Calculated properties

* RaAl2O7B2 (R32): r2SCAN B–O nearest-neighbor distance 1.37 angstrom, Al–O nearest-neighbor distance 1.68 angstrom, Ra–O nearest-neighbor distance 2.89 angstrom
* iron nickel gallium nitride (Fe6NiGaN2) (Fm-3m): r2SCAN Fe–N nearest-neighbor distance 1.89 angstrom, Fe–Ga nearest-neighbor distance 2.67 angstrom, Fe–Ni nearest-neighbor distance 2.67 angstrom
* nickel indium antimonide (Ni4InSb) (Cmcm): r2SCAN Ni–Ni nearest-neighbor distance 2.42 angstrom, Ni–Sb nearest-neighbor distance 2.55 angstrom, Ni–In nearest-neighbor distance 2.64 angstrom
* intermetallic Y3Ga4 (Cmcm): r2SCAN Ga–Ga nearest-neighbor distance 2.58 angstrom, Y–Ga nearest-neighbor distance 3.00 angstrom
* La2Pt4Ga3Sb (P-4m2): r2SCAN Pt–Ga nearest-neighbor distance 2.49 angstrom, Pt–Sb nearest-neighbor distance 2.63 angstrom, La–Pt nearest-neighbor distance 3.33 angstrom
* yttrium palladium silicide (Y6Pd2Si) (P-62m): r2SCAN Y–Pd nearest-neighbor distance 2.91 angstrom, Y–Si nearest-neighbor distance 3.00 angstrom
* V2RhPd5 (Pbam): r2SCAN V–Rh nearest-neighbor distance 2.64 angstrom, V–Pd nearest-neighbor distance 2.68 angstrom, Pd–Pd nearest-neighbor distance 2.71 angstrom
* intermetallic ZrMo (P4/nmm): r2SCAN Mo–Mo nearest-neighbor distance 2.67 angstrom, Zr–Mo nearest-neighbor distance 2.94 angstrom
* In2CaI2Br2 (C2/m): r2SCAN+rVV10 Ca–Br nearest-neighbor distance 2.85 angstrom, In–Br nearest-neighbor distance 3.10 angstrom, Ca–I nearest-neighbor distance 3.14 angstrom
* intermetallic Hf4Rh5Pt (C2/m): r2SCAN Hf–Rh nearest-neighbor distance 2.67 angstrom, Hf–Pt nearest-neighbor distance 2.77 angstrom
* intermetallic CaAu5Al2 (Immm): r2SCAN Au–Al nearest-neighbor distance 2.47 angstrom, Ca–Au nearest-neighbor distance 3.24 angstrom
* copper platinum oxide (Cu2PtO4) (C2/m): r2SCAN Cu–O nearest-neighbor distance 1.86 angstrom, Pt–O nearest-neighbor distance 2.01 angstrom
* Mg2NiIn2 (Ibam): r2SCAN Ni–In nearest-neighbor distance 2.63 angstrom, Mg–Ni nearest-neighbor distance 2.65 angstrom
* ReBr2Cl3 (P-1): r2SCAN+rVV10 Re–Cl nearest-neighbor distance 2.27 angstrom, Re–Br nearest-neighbor distance 2.39 angstrom
* YSnTe (P4/nmm): r2SCAN+rVV10 Sn–Sn nearest-neighbor distance 2.96 angstrom, Y–Te nearest-neighbor distance 3.11 angstrom
* PtSrGeSi2 (I4mm): r2SCAN Pt–Si nearest-neighbor distance 2.42 angstrom, Pt–Ge nearest-neighbor distance 2.55 angstrom, Sr–Ge nearest-neighbor distance 3.25 angstrom
* LiBa4Pu3O12 (C2/m): r2SCAN Pu–O nearest-neighbor distance 2.01 angstrom, Li–O nearest-neighbor distance 2.34 angstrom, Ba–O nearest-neighbor distance 2.70 angstrom
* intermetallic Rh3Zn2In (P4/mmm): r2SCAN Rh–Zn nearest-neighbor distance 2.60 angstrom, Rh–In nearest-neighbor distance 2.73 angstrom
* CuSn2 (Fm-3m): r2SCAN Cu–Sn nearest-neighbor distance 2.78 angstrom
* Ti4CSb2 (Pbam): r2SCAN Ti–C nearest-neighbor distance 2.05 angstrom, Ti–Sb nearest-neighbor distance 2.74 angstrom
* La4NiAg (P21/m): r2SCAN La–Ni nearest-neighbor distance 2.83 angstrom, La–Ag nearest-neighbor distance 3.09 angstrom
* Fe4InSb12 (Im-3): r2SCAN Fe–Sb nearest-neighbor distance 2.59 angstrom, In–Sb nearest-neighbor distance 3.45 angstrom
* C2H3Cl3GaN (Pnma): r2SCAN+rVV10 C–H nearest-neighbor distance 1.09 angstrom, C–N nearest-neighbor distance 1.15 angstrom, Ga–N nearest-neighbor distance 1.95 angstrom, Ga–Cl nearest-neighbor distance 2.15 angstrom
* intermetallic BaAu6Bi2 (Immm): r2SCAN+rVV10 Au–Au nearest-neighbor distance 2.69 angstrom, Au–Bi nearest-neighbor distance 2.84 angstrom, Ba–Au nearest-neighbor distance 3.17 angstrom